According to r²SCAN, wurtzite Al0.83Sc0.17N with 50% Ga on the cation sublattice (stress-free, one quasi-random Ga24Al16Sc8N48 cell) (remark: the same calculation in r2SCAN+rVV10 missed its lab check) has an ε∞ perpendicular to c of 5.15 and a high-frequency dielectric constant parallel to the c axis of 5.31. According to r²SCAN+rVV10, scandium-doped wurtzite GaN (50% of cation sites) with dopants filling consecutive basal planes in turn (stress-free, Ga24Sc24N48 cell) (remark: this method missed its lab check) has an ε∞ perpendicular to c of 6.00 and a high-frequency dielectric constant parallel to the c axis of 5.93. According to DFT-LDA, wurtzite ZnO with 8.33% Li and 8.33% Al on the cation sublattice (stress-free, one quasi-random Zn40Li4Al4O48 cell) (remark: the same calculation in r2SCAN+rVV10 missed its lab check) has an ε∞ perpendicular to c of 4.52 and a high-frequency dielectric constant parallel to the c axis of 4.57. According to GGA-PBEsol, wurtzite AlN with Y on 8.33% of the cation sites ((0001) film at -3% biaxial strain, one quasi-random Al44Y4N48 cell) (remark: the same calculation in r2SCAN+rVV10 missed its lab check) has an ε∞ perpendicular to c of 4.82 and a high-frequency dielectric constant parallel to the c axis of 5.07. At the HSE level, wurtzite Al0.75Sc0.25N with 12.5% In on the cation sublattice (stress-free, one quasi-random Al30Sc12In6N48 cell) (remark: the same calculation in r2SCAN+rVV10 missed its lab check) shows an ε∞ perpendicular to c of 4.82 and a high-frequency dielectric constant parallel to the c axis of 5.02. According to DFT-LDA, wurtzite AlN with 8.33% Zn and 8.33% Ti on the cation sublattice ((0001) film at +2% biaxial strain, one quasi-random Al40Zn4Ti4N48 cell) (remark: the same calculation in r2SCAN+rVV10 missed its lab check) has an ε∞ perpendicular to c of 5.10 and a high-frequency dielectric constant parallel to the c axis of 5.56. According to r²SCAN, wurtzite AlN with 4.17% B on the cation sublattice ((0001) film at +3% biaxial strain, one quasi-random Al46B2N48 cell) (remark: the same calculation in r2SCAN+rVV10 missed its lab check) has an ε∞ perpendicular to c of 4.31 and a high-frequency dielectric constant parallel to the c axis of 4.43. At the DFT-LDA level, wurtzite Ga0.75Sc0.25N with 16.7% In on the cation sublattice (stress-free, one quasi-random Ga28Sc12In8N48 cell) (remark: the same calculation in r2SCAN+rVV10 missed its lab check) shows an ε∞ perpendicular to c of 6.28 and a high-frequency dielectric constant parallel to the c axis of 6.51. According to DFT-LDA, wurtzite AlN with 16.7% Ca and 16.7% Ti on the cation sublattice ((0001) film at +2% biaxial strain, one quasi-random Al32Ca8Ti8N48 cell) (remark: the same calculation in r2SCAN+rVV10 missed its lab check) has an ε∞ perpendicular to c of 5.67 and a high-frequency dielectric constant parallel to the c axis of 5.94. According to HSE, wurtzite Al0.67Sc0.33N with 16.7% In on the cation sublattice (stress-free, one quasi-random Al24Sc16In8N48 cell) (remark: the same calculation in r2SCAN+rVV10 missed its lab check) has an ε∞ perpendicular to c of 5.02 and a high-frequency dielectric constant parallel to the c axis of 5.26. According to HSE, wurtzite AlN with 4.17% Ca and 4.17% Ge on the cation sublattice (stress-free, one quasi-random Al44Ca2Ge2N48 cell) (remark: the same calculation in r2SCAN+rVV10 missed its lab check) has an ε∞ perpendicular to c of 4.22 and a high-frequency dielectric constant parallel to the c axis of 4.39. At the r²SCAN level, wurtzite GaN with 8.33% Mg and 8.33% Ti on the cation sublattice (stress-free, one quasi-random Ga40Mg4Ti4N48 cell) (remark: the same calculation in r2SCAN+rVV10 missed its lab check) shows an ε∞ perpendicular to c of 5.60 and a high-frequency dielectric constant parallel to the c axis of 5.84. At the HSE level, wurtzite Al0.67Sc0.33N with 2.08% Mg on the cation sublattice and 2.08% O on the anion sublattice (stress-free, one quasi-random Al31Sc16MgN47O cell) (remark: the same calculation in r2SCAN+rVV10 missed its lab check) shows an ε∞ perpendicular to c of 4.71 and a high-frequency dielectric constant parallel to the c axis of 4.92. According to HSE, wurtzite Al0.75Sc0.25N with Zn on 6.25% of the cation sites and compensating vacancies on 2.08% of the N sites (stress-free, one quasi-random Al33Sc12Zn3N47 cell) (remark: the same calculation in r2SCAN+rVV10 missed its lab check) has an ε∞ perpendicular to c of 4.67 and a high-frequency dielectric constant parallel to the c axis of 4.88. At the GGA-PBEsol level, wurtzite Al0.67Sc0.33N with 8.33% Y on the cation sublattice ((0001) film at +2% biaxial strain, one quasi-random Al28Sc16Y4N48 cell) (remark: the same calculation in r2SCAN+rVV10 missed its lab check) shows an ε∞ perpendicular to c of 5.74 and a high-frequency dielectric constant parallel to the c axis of 6.09. According to r²SCAN, wurtzite AlN with Li on 12.5% of the cation sites and Hf on 25% of the cation sites (stress-free, one quasi-random Al30Hf12Li6N48 cell) (remark: the same calculation in r2SCAN+rVV10 missed its lab check) has an ε∞ perpendicular to c of 4.97 and a high-frequency dielectric constant parallel to the c axis of 5.31.